Simulation summary

crystal	space group	system	method	remark	result
Sc2AuIn	P4/mmm	-	GGA-PBEsol	-	electronic DOS in a window of about ±0.2 eV centered on the Fermi energy 0.803 states/eV per atom; VRH shear modulus G 38.53 GPa; Hill Young's modulus EH 101.4 GPa; C11 136.9 GPa; C12 60.55 GPa; C13 81.65 GPa
Li₃NbSe₂Te₂	Cmm2, no. 35	-	r²SCAN	-	average electron effective mass 1.45 m₀
BaAg₂As₂	I4/mmm, no. 139	-	PBEsol+D3(BJ)	-	electronic DOS in a window of about ±0.2 eV centered on the Fermi energy 0.420 states/eV per atom
W₅Cu	P4/mmm, no. 123	-	GGA-PBEsol	-	ρ(300 K) 28.8 μΩ·cm
W2Cr3Si	Amm2	-	GGA-PBEsol	-	enthalpy of formation -0.04 eV/atom
VHg2	I4/mmm	-	r²SCAN	doubtful: it relaxed to a cell whose proportions differ from the given one's by over 8%	magnetic moment per atom 0.00 Bohr magnetons per atom
Ca₄NBiTe	Cmcm, no. 63	-	DD-r2SCANH	-	calculated bandgap 1.63 eV
In₃GaAlP₅	R3m, no. 160	on the lattice of In3GaAlAs5	SOGGA11-X	-	calculated bandgap 2.72 eV
LuScCu2O2Te2	P4mm	-	BLYP+U	-	cell volume per atom 18.9 Å³ per atom
BaSrSe₂O₆	R3̄, no. 148	-	AM05	-	calculated bandgap 4.32 eV
Ca₂TlInBr₅Cl	P1, no. 1	-	GGA-PBEsol	-	average electron effective mass 0.88 m₀
CN	Pnnm	+1% uniaxial strain along [010]	GGA-PBEsol	-	cell volume per atom 6.2 Å³ per atom